First-principles data

trigonal ordered WS0.75Se1.25 [P3m1], under uniaxial strain of +2.25% in the [0001] direction, other dimensions fixed by r2SCAN+D3(BJ) => hole effective mass (harmonic mean over directions) 0.894 mₑ, E(ε) − E(0) 1.313 meV atom⁻¹, uniaxial stress σ (positive in tension) 0.996 GPa
alpha-rhombohedral B, biaxially strained by -0.8% in the (10-10) plane by r²SCAN => hole effective mass (harmonic mean over directions) 0.259 mₑ [lab value: unstrained B (β-rhombohedral, R-3m): hole mass = 1.8 m_e]
Hf3Ti3N4O6 [Cm] by r²SCAN => hole effective mass (harmonic mean over directions) 1.509 mₑ
monoclinic ordered Mg0.5Zn0.5O [Cm], +1.2% [010] uniaxial strain by r²SCAN (remark: doubtful) => hole effective mass (harmonic mean over directions) 0.969 mₑ
rocksalt BaS [Fm-3m], biaxially strained by +0.5% in the (001) plane by GGA-PBEsol => hole effective mass (harmonic mean over directions) 0.521 mₑ, E(ε) − E(0) 0.526 meV atom⁻¹, mean in-plane stress σ∥ (positive = tensile) 0.561 GPa
K2NiF4-type Ca2SiO4, biaxially strained by +1% in the (110) plane by r²SCAN (remark: doubtful) => hole effective mass (harmonic mean over directions) 1.086 mₑ
orthorhombic ordered Ge0.5Si0.5O2 [Fmmm], pressurized to 8 GPa by GGA-PBEsol (remark: doubtful) => hole effective mass (harmonic mean over directions) 1.669 mₑ
orthorhombic ordered TlGaSe0.5Te1.5 [Cmcm] by GGA-PBE => hole effective mass (harmonic mean over directions) 0.537 mₑ, relative energy E_rel (reference: Fmm2 ordering) -1.228 meV atom⁻¹